Simulation summary

* α-cristobalite SiO2(101) surface with 4.9 single silanol groups per nm², Al atom (in C2H6Al; bonded to 2 C, and to 2 O of the surface) of the adsorbed product of the step O-SiMe3* + AlMe3 → O-AlMe2* + SiMe4 (earlier: SiMe3(NMe2) binds at O-H and loses NMe2 as HNMe2), coverage 0.61 per nm²: r²SCAN+rVV10 (remark: the product may have lower forms) bond length Al-C 1.96 Å, shortest bond length Al-O (to the surface) 1.75 Å, longest bond length Al-O (to the surface) 1.99 Å, height above the adsorbate-free surface's top heavy atom 0.9 Å
* clean NiAl(110), Al atom (bonded to 2 C, and to 2 Ni of the surface) of intact adsorbed AlHMe2, coverage 1.08 per nm²: r²SCAN+rVV10 (remark: partly dissociated, with a bond stretched by over 18%) bond length Al-C 1.98 Å, shortest bond length Al-Ni (to the surface) 2.52 Å, longest bond length Al-Ni (to the surface) 2.55 Å, height above the adsorbate-free surface's top heavy atom 2.0 Å
* gaseous chlorodimethylaluminium dimer ([AlMe2Cl]2), Al atom (bonded to 2 C and 2 Cl; one of 2 alike), isolated molecule: r²SCAN+rVV10 bond length Al-C 1.94 Å, bond length Al-Cl 2.31 Å
* clean AlN(10-10), Al atom (in CH3AlCl; bonded to C and Cl, and to 2 N and Al of the surface) of reacted AlMe2Cl (split into CH3AlCl (on Al and N) and CH3 (on Al)), coverage 1.08 per nm²: r²SCAN+rVV10 (remark: other products may be lower) bond length Al-C 1.94 Å, bond length Al-Cl 2.34 Å, shortest bond length Al-N (to the surface) 1.93 Å, longest bond length Al-N (to the surface) 1.96 Å, bond length Al-Al (to the surface) 2.50 Å, height above the adsorbate-free surface's top heavy atom 1.4 Å
* hydroxylated (0001) surface of α-Al2O3 with a bridging OH density of 15.3 nm⁻², Al atom (in CH3AlCl; bonded to C and Cl, and to 3 O of the surface) of the adsorbed product of the step O-H* + AlMe2Cl → O-AlMeCl* + CH4, coverage 0.73 per nm²: r²SCAN+rVV10 (remark: the product may have lower forms) bond length Al-C 2.00 Å, bond length Al-Cl 2.38 Å, shortest bond length Al-O (to the surface) 1.74 Å, longest bond length Al-O (to the surface) 2.06 Å, height above the adsorbate-free surface's top heavy atom 1.0 Å